First-principles data

gaseous AlH3(PMe3), name: trihydrido(trimethylphosphine)aluminium by binary-encounter-Bethe (BEB) theory on G0W0 levels//ωB97X-D3(BJ) (remark: not checked against measurements) -> Maxwellian EII rate coefficient at kT_e = 2 eV 5.8e-16 m³/s, Maxwellian EII rate coefficient at kT_e = 3 eV 4.5e-15 m³/s, Maxwellian EII rate coefficient at kT_e = 5 eV 2.8e-14 m³/s, Maxwellian EII rate coefficient at kT_e = 10 eV 1.4e-13 m³/s
gaseous Ni(PH3), name: (phosphine)nickel by binary-encounter-Bethe (BEB) theory on G0W0 levels//ωB97X-D3(BJ) (remark: not checked against measurements) -> Maxwellian EII rate coefficient at kT_e = 2 eV 1.8e-15 m³/s, Maxwellian EII rate coefficient at kT_e = 3 eV 7.3e-15 m³/s, Maxwellian EII rate coefficient at kT_e = 5 eV 2.8e-14 m³/s, Maxwellian EII rate coefficient at kT_e = 10 eV 1e-13 m³/s
gaseous Ta(OH)2, name: dihydroxotantalum by binary-encounter-Bethe (BEB) theory on G0W0 levels//ωB97X-D3(BJ) (remark: not checked against measurements; a ground state's spin is unsure) -> Maxwellian EII rate coefficient at kT_e = 2 eV 1.5e-15 m³/s, Maxwellian EII rate coefficient at kT_e = 3 eV 6.7e-15 m³/s, Maxwellian EII rate coefficient at kT_e = 5 eV 2.7e-14 m³/s, Maxwellian EII rate coefficient at kT_e = 10 eV 9.8e-14 m³/s
gaseous As(OH)2, name: dihydroxoarsenic by binary-encounter-Bethe (BEB) theory on G0W0 levels//ωB97X-D3(BJ) (remark: not checked against measurements) -> Maxwellian EII rate coefficient at kT_e = 2 eV 3.2e-16 m³/s, Maxwellian EII rate coefficient at kT_e = 3 eV 2e-15 m³/s, Maxwellian EII rate coefficient at kT_e = 5 eV 1.1e-14 m³/s, Maxwellian EII rate coefficient at kT_e = 10 eV 5.4e-14 m³/s
gaseous MoCl3(NEt2), name: trichloro(diethylamido)molybdenum by binary-encounter-Bethe (BEB) theory on G0W0 levels//ωB97X-D3(BJ) (remark: not checked against measurements) -> Maxwellian EII rate coefficient at kT_e = 2 eV 8e-16 m³/s, Maxwellian EII rate coefficient at kT_e = 3 eV 6.4e-15 m³/s, Maxwellian EII rate coefficient at kT_e = 5 eV 4.1e-14 m³/s, Maxwellian EII rate coefficient at kT_e = 10 eV 2.1e-13 m³/s
gaseous AlH(OH)2, name: hydridodihydroxoaluminium by binary-encounter-Bethe (BEB) theory on G0W0 levels//ωB97X-D3(BJ) (remark: not checked against measurements) -> Maxwellian EII rate coefficient at kT_e = 2 eV 8.9e-17 m³/s, Maxwellian EII rate coefficient at kT_e = 3 eV 9.6e-16 m³/s, Maxwellian EII rate coefficient at kT_e = 5 eV 7.6e-15 m³/s, Maxwellian EII rate coefficient at kT_e = 10 eV 4.4e-14 m³/s
gaseous GaMe2(OPh), name: dimethyl(phenoxo)gallium by binary-encounter-Bethe (BEB) theory on G0W0 levels//ωB97X-D3(BJ) (remark: not checked against measurements) -> Maxwellian EII rate coefficient at kT_e = 2 eV 8.9e-16 m³/s, Maxwellian EII rate coefficient at kT_e = 3 eV 6.2e-15 m³/s, Maxwellian EII rate coefficient at kT_e = 5 eV 3.6e-14 m³/s, Maxwellian EII rate coefficient at kT_e = 10 eV 1.8e-13 m³/s
gaseous Co(tBu-dad)2, name: bis(1,4-di-tert-butyl-1,4-diazabutadiene)cobalt by binary-encounter-Bethe (BEB) theory on Hartree-Fock orbitals with an ωB97M-V threshold (remark: not checked against measurements; its ionization threshold is unsure; spin-contaminated) -> Maxwellian EII rate coefficient at kT_e = 2 eV 2.8e-15 m³/s, Maxwellian EII rate coefficient at kT_e = 3 eV 1.4e-14 m³/s, Maxwellian EII rate coefficient at kT_e = 5 eV 7.8e-14 m³/s, Maxwellian EII rate coefficient at kT_e = 10 eV 3.9e-13 m³/s